Simulation summary

Li4CdIrO6 [C2] by r²SCAN -> heat of formation -1.56 eV atom⁻¹